Simulation summary

Cl2 adsorbed on bare NiSi(010), in the setting Pnma, whose b is the shortest axis, coverage 0.89 per nm², reacted: split into 2 × Cl (on Si), 1 Cl-Cl bond opened / vdW-DF2 (remark: the thin slab distorts; the surface is metastable, as it has a lower form) / shortest bond from adsorbate Cl to surface Si 2.14 Å
Cl2 adsorbed on bare CoSi2(111), ending in a Si-Co-Si trilayer, coverage 0.91 per nm², reacted: split into 2 × Cl (on Co and Si), 1 Cl-Cl bond opened / rev-vdW-DF2 / shortest bond from adsorbate Cl to surface Si 2.18 Å